ordered Al0.8In0.2P0.6Sb0.4 (Imm2) / r2SCAN+rVV10 (remark: doubtful: it includes the strain energy of another functional's geometry) / mixing enthalpy with respect to Imm2 In5P3Sb2 and Imm2 Al5P3Sb2 12.02 meV per atom
ordered Al0.6In0.4P0.6Sb0.4 (Imm2) / r2SCAN+rVV10 (remark: doubtful: it includes the strain energy of another functional's geometry) / mixing enthalpy with respect to Imm2 In5P3Sb2 and Imm2 Al5P3Sb2 5.733 meV per atom